Calculated properties

With DFT-PBEsol, we obtain for Sn_Ru in ruthenium triiodide (P-31m, no. 162) (substitution level 1/6) an electronic density of states near the Fermi level (within about 0.4 eV) of 0.960 states/eV per atom, a net spin magnetic moment per cell of 0.000 μ_B and a largest on-site spin moment of 0.000 μ_B.

With r²SCAN+SOC, we obtain for neutral V_Au (site 4 of 4) in AuAgIn (P3m1, no. 156) (supercell size: 48 atoms) (remark: doubtful) an electronic density of states near the Fermi level (within about 0.4 eV) of 0.284 states/eV per atom.

With DFT-PBEsol, we obtain for Cr substituting for Si in MnFe2Si (Fm-3m) (1 in 8) an electronic density of states near the Fermi level (within about 0.4 eV) of 0.897 states/eV per atom, a degree of spin polarisation around EF of 72.88 %, a net spin magnetic moment per cell of 25.75 μ_B and a largest on-site spin moment of 2.520 μ_B.

With r²SCAN-L, we obtain for In8N3As5 (I-4m2) an electronic density of states near the Fermi level (within about 0.4 eV) of 0.215 states/eV per atom.

Calculations on Cl_Se in Zr3Ti3CoSe2 (P-62m, no. 189) (Cl doping level: 8.33%) with DFT-PBEsol yield an electronic density of states near the Fermi level (within about 0.4 eV) of 0.813 states/eV per atom.

Calculations on TiMo3S2Se6 (Cm) with rVV10 yield an electronic density of states near the Fermi level (within about 0.4 eV) of 0.367 states/eV per atom.

Calculations on neutral V_C (next to 3 Hf and 3 Ti) in HfTi4Al2C3 (R-3m, no. 166) (supercell size: 40 atoms) with r²SCAN+SOC yield an electronic density of states near the Fermi level (within about 0.4 eV) of 0.370 states/eV per atom.

With DFT-HSE06, we obtain for CmO (Fm-3m, no. 225) (remark: not the ground state; doubtful) an electronic density of states near the Fermi level (within about 0.4 eV) of 0.365 states/eV per atom and a degree of spin polarisation around EF of -20.03 %.

With DFT-r2SCAN, we obtain for a neutral V vacancy in V2Al3 (C2/m) (30-atom cell) an electronic density of states near the Fermi level (within about 0.4 eV) of 0.510 states/eV per atom.

Calculations on a neutral Ba vacancy (next to 4 Ba and 4 Sr) in Ba3Sr (Cmcm) (32-atom cell) with DFT-HSE06 yield an electronic density of states near the Fermi level (within about 0.4 eV) of 1.297 states/eV per atom.

Calculations on In_Sn (site 2 of 3) in Pd5Sn7 (I4mm, no. 107) (substitution level 1/21) with DFT-PBEsol yield an electronic density of states near the Fermi level (within about 0.4 eV) of 0.363 states/eV per atom.

Calculations on B_N (next to 2 Nb and 4 Ti) in Ti3Nb2C2N3 (I4/mmm, no. 139) (substitution level 1/15) with DFT-HSE06 yield an electronic density of states near the Fermi level (within about 0.4 eV) of 0.305 states/eV per atom.

With DFT-r2SCAN, we obtain for WTi8CrC10 (C2/m) an electronic density of states near the Fermi level (within about 0.4 eV) of 0.221 states/eV per atom, a degree of spin polarisation around EF of 9.72 % and a largest on-site spin moment of 2.140 μ_B.

With DFT-r2SCAN, we obtain for neutral V_Ba (9-fold site) in Ba4Sc3O10 (I4/mmm, no. 139) (supercell size: 34 atoms) an electronic density of states near the Fermi level (within about 0.4 eV) of 1.075 states/eV per atom.

Calculations on BaCuSi (P213, no. 198) with DFT-HSE06 yield an electronic density of states near the Fermi level (within about 0.4 eV) of 0.464 states/eV per atom.

Calculations on Fe substituting for Al (site 4 of 5) in Pt3NiAl5 (P3m1) (1 in 20) with DFT-r2SCAN yield an electronic density of states near the Fermi level (within about 0.4 eV) of 0.522 states/eV per atom, a degree of spin polarisation around EF of 1.21 %, a net spin magnetic moment per cell of 3.196 μ_B and a largest on-site spin moment of 3.367 μ_B.